Simulation summary

- dissociation step *RuH2(PF3)3 → *RuH2(PF3)2 + *PF3 on the (0001) facet of Ru: harmonic transition-state theory on optB88-vdW//rev-vdW-DF2 (remark: the same calculation in rev-vdW-DF2 missed its lab check on barriers; a ligand is bound by another atom than usual; an earlier saddle may be higher) log10 of the reverse reaction rate per site in s⁻¹ at unit coverages and 300 °C 8.4
- H3O⁺-assisted B–O bond scission by aqueous HF in the B(OH)2–OSi(OH)3 cluster model of borosilicate glass, associative mechanism, 3 additional explicit waters, preformed etchant complex at 1 mol/L: DLPNO-CCSD(T)/CBS//B3LYP-D4 plus ωB97M-V/SMD solvation (remark: this method missed its lab check) Gibbs free energy of activation ΔG‡ at 25 °C for the greatest climb from the reactants or any previously reached minimum 54.0 kJ/mol, log10(k_Eyring/s⁻¹) per bond at 25 °C with 1 mol/L pre-associated etchant 3.3
- amorphous InGaZnO4 with 6.9 OH per nm², C atom (in C6H18N3Ti; bonded to 3 H and N; one of 6 alike) of the adsorbed product of the step O-H* + Ti(NMe2)4 → O-Ti(NMe2)3* + HNMe2, coverage 0.86 per nm²: HSE06 ΔSCF on r2SCAN+rVV10 geometries (remark: its lab check passed, but had no case like this; one small patch, and a learned potential made the glass; the surface is metastable, as it has a lower form; the product may have lower forms) C 1s BE (vs. E_vac of the adsorbate-free surface, one-point calibration to experiment) 290.28 eV
- the aqueous equilibrium [VO(C6H5O2)(OH)(H2O)2]⁺ ⇌ [VO(C6H5O2)(OH)2] + H2O + H⁺, ligand, in any protonation state: catecholate: ωB97M-V/SMD//B3LYP-D4 with 12 explicit outer waters (remark: this method missed its lab check; the method's mean absolute error on like measurements is 1.6 log units) negative base-10 logarithm of the acid dissociation constant at 25 °C 3.4, ΔrG⦵(25 °C) 19.5 kJ/mol
- 2×1-reconstructed Si(100) with both atoms of each dimer terminated by one H apiece, reaction Si-H* + Ru(tmm)(CO)3 → Si-Ru(CO)3(tmm·H)* (Ru(tmm)(CO)3 = tricarbonyl(trimethylenemethane)ruthenium) at a full inhibitor layer of butylphosphonic acid (bound by BuPO3H2 + H* → PC4H10O3* + H2; 5.1 per nm²), less one molecule per cell,, A = 1.18 nm², P = 10 Pa: transition-state theory on r2SCAN+rVV10 (remark: not checked against measurements; a surface atom is drawn up, over an unknown barrier; from a constrained structure, not a true saddle; other bonds change too; with estimated vibrations) lg(A/s⁻¹) for the forward reaction of the adsorbed reactant, T = 250 °C 14.4, log10 k_fwd (k_fwd in s⁻¹, adsorbed reactant) at 250 °C -44.5
- gaseous SiH2(iBu), name: dihydrido(isobutyl)silicon: ωB97X-D3(BJ) vibrational zero-point energy 3.756 eV
- m-HfO2, N at an interstitial site paired with N at an interstitial site, charge-state-specific ground-state geometry: DD-r2SCAN (remark: not checked against measurements) relaxation volume for q = +4, EF at the VBM 10.5 Å3, relaxation volume for q = +4, EF at the CBM 15.5 Å3, strain derivative of the defect formation energy, dE_f/dε, for biaxial tension in the (001) plane, q = +4, EF at the VBM -259 meV/%, ∂E_form/∂ε for [100] uniaxial loading with free lateral relaxation, tensile strain positive, charge +4, Fermi energy at the VBM -42 meV/%
- gas-phase reaction of Co(CO)3 with H2 giving the oxidative-addition product CoH2(CO)3: ωB97M-V//ωB97X-D3(BJ) (remark: this method missed its lab check on transition metals' reaction enthalpies; a species has a lower, rearranged form; the path may end in a higher isomer of the product) enthalpy change of the reaction at 298 K 7.3 kJ/mol, ΔG_rxn (100 °C, 1 bar) 50.0 kJ/mol, ΔG_rxn (200 °C, 1 bar) 61.6 kJ/mol, ΔG_rxn (300 °C, 1 bar) 73.3 kJ/mol, ΔG_rxn (400 °C, 1 bar) 84.9 kJ/mol
- phosphosilicate glass with one P to eight Si (modelled as Si32P4O74), one triplet O2 molecule, at one cell's bottleneck, in a ring of 9 Si, 1 P and 10 O atoms, centred 2.18 Å from the nearest atom of the undisturbed glass, closest contact O to O 2.55 Å: r2SCAN+rVV10 (remark: not checked against measurements; the glass is a bond-switching model; the search can miss sites where the gas takes an electron or reacts) percolation barrier for permeation through the glass, measured from the free gas 0.53 eV, diffusion barrier (highest point on the lowest-barrier path through the glass, relative to the lowest-energy site) 0.81 eV, zero-point energy (ZPE) correction to the energy barrier for permeation 0.05 eV
- CuAl2 (I4/mcm), free-standing 1.84 nm thick (110) film, 17 atomic layers, both faces Al-terminated and cut 1.35 Å above the next Al layer, with 4.9 O atoms/nm² adsorbed in an ordered layer on the top face, 300 K, current along [1-1-1]: r²SCAN (remark: not checked against measurements) conductance per unit width in the ballistic limit 13.6 G₀/nm, area-specific ballistic conductance G_bal/A 0.573 ×10¹⁵ S/m², ballistic conductance per unit area relative to bulk 0.600, conductivity normalised by its bulk value at the same constant τ 0.396, ballistic conductance normalised by that of the bare film for the same transport direction 0.761
- gaseous ZrCl(NH2)2, name: diamidochlorozirconium: ωB97X-D3(BJ) R_Zr–Cl 2.373 Å, Zr–N interatomic distance (central atom to ligand) 2.028 Å, chlorine–zirconium–nitrogen angle 122 deg, angle between two Zr–N bonds 116 deg
- amorphous TiO2 film surface with an areal OH density of 4.1/nm², bis(tert-butylimido)bis(dimethylamido)molybdenum adsorbed, A = 1.46 nm², P = 10 Pa: transition-state theory on HSE06-D3(BJ)//r2SCAN+rVV10 (remark: not checked against measurements; one patch of a glass that a learned potential made) common logarithm of the fraction of sites occupied by the intact molecule at equilibrium at 250 °C, disregarding reactions -4.6
- InN (P63mc, hexagonal), slip by 1/3[1-100] on the (0001) plane, glide set, εxx = εyy = +2% with z along the slip-plane normal: HSE06 on r2SCAN geometries (remark: not checked against measurements; the cell has little or no gap) unstable stacking energy, atoms relaxed only perpendicular to the fault plane 1344 mJ/m², GSFE at full slip (normal relaxation only) 134 mJ/m²
- gaseous MnOF2, name: difluorooxomanganese: binary-encounter-Bethe (BEB) theory on Hartree-Fock orbitals with an ωB97M-V threshold (remark: not checked against measurements; its ionization threshold is unsure; Hartree-Fock's electronic state may differ from DFT's) Maxwellian-averaged ionization rate coefficient at an electron temperature of 2 eV 1.5e-17 m³/s, Maxwellian-averaged ionization rate coefficient at an electron temperature of 3 eV 2.3e-16 m³/s, Maxwellian-averaged ionization rate coefficient at an electron temperature of 5 eV 2.6e-15 m³/s, Maxwellian-averaged ionization rate coefficient at an electron temperature of 10 eV 2.2e-14 m³/s
- cubic diamond (C), substitutional Al impurity, charge 0, spin 1/2, about C3v symmetry, nucleus: C with 4 C at 1.50 to 1.56 Å, 1.5 Å from the atom with the most spin, mean of 3 alike: PBEsol on HSE06 geometries ¹³C isotropic hyperfine parameter a_iso -6.11 MHz, ¹³C anisotropic hyperfine parameter b (A∥ = a + 2b) 2.80 MHz, spin density integrated over the atom's Voronoi cell 0.017 electrons
- gaseous TaF3Cl2, name: dichlorotrifluorotantalum: binary-encounter-Bethe (BEB) theory on Hartree-Fock orbitals with an ωB97M-V threshold (remark: not checked against measurements; Hartree-Fock's electronic state may differ from DFT's) peak value of the total electron ionisation cross-section Q_ion 11.4 Å², E(σ_max) for electron-impact ionization 93 eV
- amorphous InGaZnO_x (In/Ga/Zn molar ratio 3/2/1), O atom (neighbours Ga at 1.84 Å (which has 4 O), Zn at 2.14 Å (6 O), In at 2.27 Å (5 O), In at 2.31 Å (6 O); 3.29 Å from the defect) at an O vacancy (charge +2; the missing O was bonded to 2 In, 1 Ga and 1 Zn; nearest metals Zn at 2.5 Å, In at 2.8 Å, Ga at 2.8 Å, In at 3.3 Å and In at 3.5 Å): HSE06 on r2SCAN geometries (remark: such values missed their lab check; a learned potential made the glass; includes a lasting rearrangement of the glass) ¹⁷O QCC (C_Q) 3.97 MHz, quadrupolar asymmetry 0.77
- CFCOH* on Cu(111): rev-vdW-DF2 (remark: this method missed its lab check) binding energy to the surface (negative if bound) -2.68 eV, E_f (vs. H2O(g), CH4(g), HF(g), H2(g)) 4.46 eV
- the gas-phase reaction Al(nPr)3 → Al(nPr)2 + nPr: ωB97M-V//PBE0-D3(BJ) (remark: not checked against measurements) BDE at 298 K 339.1 kJ/mol, reaction free energy at 298 K and 1 bar 276 kJ/mol, reaction free energy at 500 K and 1 bar 231 kJ/mol, reaction free energy at 700 K and 1 bar 186 kJ/mol
- polar Pca2_1 Hf0.5Zr0.5O2(111) slab between the (0001) faces of two ruthenium electrodes shorted together, 6 cation planes thick, ordered alloy, hcp Ru strained to fit the film, abrupt single-domain model, polarization counted from cubic fluorite, with 1/2 O removed and 1/2 F added for each outermost cation at its top interface, polarized away from the top interface: RPBE on r2SCAN+rVV10 geometries (remark: not checked against measurements) change in the top electron barrier on going from the stoichiometric to the off-stoichiometric interface -0.21 eV
- gaseous TaO(OH)3, name: trihydroxooxotantalum: B2GP-PLYP-D3(BJ)//ωB97X-D3(BJ) (remark: not checked against measurements) ionization energy without geometry relaxation 11.80 eV, adiabatic IP 10.25 eV
- the asymmetric 50.1° grain boundary (2 -3 0)/(-2 8 -7) (Σ39) in fluorite CoSi2: r²SCAN (remark: not checked against measurements; a lower structure may exist) EGB 1.4 J/m²
- AlN(0001) with 3/4 ML NH2 and 1/4 ML NH3 on the top-layer Al atoms, pyridine adsorbed, 1.00 nm² surface unit cell: HSE06-D3(BJ)//r2SCAN+rVV10 (remark: not checked against measurements; the polar slab has an unscreened field) molecular E_ads, negative for exothermic adsorption -0.52 eV
- TiCl4 + HCOOH → Ti(HCOO)Cl3 + HCl (gas-phase protonolysis): PBE0-D3(BJ) on a saddle from the learned potential OrbMol-v2 (remark: not checked against measurements; DFT didn't confirm this saddle) singlet TS electronic energy with respect to the isolated reactants 15.2 kJ/mol
- hydroxyl-terminated wurtzite ZnO(0001) with bridging OH at a surface density of 5.6 nm⁻², surface Zn atom (bonded to 4 O; 1.2 Å below the adsorbate-free surface's top heavy atom; one of 3 alike) beside reacted SiCl4 (split into Cl3Si (on O) and Cl (on Zn)), 0.92 nm⁻² coverage: r2SCAN ΔSCF on r2SCAN+rVV10 geometries (remark: its lab check passed, but had no case like this; the slab has an unscreened polarization field; the slab's own field lowers the top's lines by roughly 0.2 eV against the substrate's; its calibration, in a metal, may not carry over; other products may be lower) Zn 2p3/2 BE (vs. E_vac of the adsorbate-free surface, one-point calibration to experiment) 1024.63 eV
- bare a-Al2O3 slab, reaction Al* + 3 HCl(g) + 2 NH3(g) → Al vacancy holding 3 H + AlCl3(NH3)2(g) at a top Al atom (originally bonded to 3 O), surface unit cell of 1.11 nm²: rev-vdW-DF2//r2SCAN+rVV10 (remark: not checked against measurements; one patch of a glass that a learned potential made) ΔE_rxn per atom removed (overall reaction) -4.35 eV
- gas-phase EI fragmentation pathway GaO(OH) + e⁻ → Ga(OH) + O⁺ + 2e⁻: CCSD(T)//ωB97X-D3(BJ) (remark: not checked against measurements) minimum energy thermochemically required for the reaction at 0 K 16.78 eV
- gas-phase reaction SiMe2F2 → SiMeF2 + Me: a collision-limit estimate on ωB97M(2)//PBE0-D3(BJ) (remark: not checked against measurements) log10 of the upper-bound first-order rate constant (s⁻¹) in the high-pressure limit at 200 °C -26.9, log10 of the upper-bound first-order rate constant (s⁻¹) in the high-pressure limit at 300 °C -19.0, log10 of the upper-bound first-order rate constant (s⁻¹) in the high-pressure limit at 400 °C -13.4
- gaseous As(SH)3: PBE0-D3(BJ) electric dipole moment 2.21 D, energy of the highest occupied molecular orbital -6.99 eV, calculated HOMO/LUMO gap, ΔEH-L 5.80 eV, E_ZPE 75.1 kJ/mol, standard molar entropy S°_m(298 K) 367 J/(mol K), harmonic ν̃ of the most intense IR band 378 cm^-1
- Si2N2O (Cmc21, orthorhombic), nitrogen–silicon divacancy, charge 0, spin 1/2, about C1 symmetry, nucleus: Si with 2 O at 1.64 to 1.66 Å and 2 N at 1.76 to 1.80 Å, part of the defect, 3.3 Å from the atom with the most spin: HSE06 (remark: the isotropic part lacks core polarization) ²⁹Si A-tensor principal component of least magnitude -0.50 MHz, ²⁹Si A-tensor principal component of second-largest magnitude 0.53 MHz, largest-magnitude principal value of the ²⁹Si hyperfine tensor 0.64 MHz
- amorphous InGaZnO_x (In/Ga/Zn molar ratio 3/1/1), O atom (bonded to 3 In and 1 Ga at 2.13 to 2.27 Å), defect-free quenched configuration #2: LAK on r2SCAN geometries (remark: such values missed their lab check; a learned potential made the glass) ¹⁷O QCC (C_Q) 1.85 MHz
- SiI4(ads) on clean Mo(110), coverage 0.89 per nm², reacted: split into Si (on Mo) and 4 × I (on Mo), 4 I-Si bonds opened: rev-vdW-DF2 (remark: the same calculation in r2SCAN+rVV10 missed its lab check) adsorption energy of the reacted state relative to the gas-phase molecule (negative if exothermic) -8.80 eV